First-principles data

- CuYSTe (space group P2₁/c, No. 14), (100) facet, d_slab = 12.4 Å: PBEsol electron affinity χ 3.59 eV
- Al₄PAsSb₂ (space group Cm, No. 8), (010) facet, d_slab = 6.2 Å: HSEsol electron affinity χ 4.94 eV